When Tl3BiV2O8 (P-3m1) is calculated with r2SCAN meta-GGA, the magnetization M is 0.00 Bohr magnetons per atom. We ran DFT (PBE) on Ti4MoCAs4 (P3m1) and found that its magnetization M is 0.19 Bohr magnetons per atom. When orthorhombic Mn$_2$Fe$_3$Ni$_7$ (Fmmm, #69) (ε$_{biax}$ = +1% in the (001) plane, all other strains zero) is calculated with r2SCAN meta-GGA, the magnetization M is 1.72 Bohr magnetons per atom. When hexagonal Pd$_2$Co$_2$GeSi (P-6m2, #187) is calculated with r2SCAN meta-GGA (remark: not the ground state; doubtful), the magnetization M is 0.52 Bohr magnetons per atom. We ran DFT (PBEsol) on Co7Ni (Pmm2) and found that its magnetization M is 1.45 Bohr magnetons per atom. When Co3Cu2 (C2/m) is calculated with AM05, the magnetization M is 0.94 Bohr magnetons per atom. We ran MS2 on α-MnTe (P63/mmc) and found that its magnetization M is 0.00 Bohr magnetons per atom. When cubic Fe$_7$Ni (Im-3m, #229) (-1.5% strain applied along the [110] axis) is calculated with DFT (PBE), the magnetization M is 2.23 Bohr magnetons per atom.